Computed values

Formula; Symmetry; Method; Result
MoNb4Se10; R3m; r2SCAN+rVV10; "ρ × λ (worst axis) 493 ×10⁻¹⁶ Ω m²; spin polarization of the current 15 %"
SrMgAu2Zn2; P-3m1; DFT (r2SCAN); ρ × λ (worst axis) 25.7 ×10⁻¹⁶ Ω m²
Ni5MgP; P4/mmm; DFT (r2SCAN); "ρ × λ (worst axis) 16.1 ×10⁻¹⁶ Ω m²; spin polarization of the current 0.0 %"
RhZn2In; I-4m2; DFT (r2SCAN); ρ × λ (worst axis) 18.9 ×10⁻¹⁶ Ω m²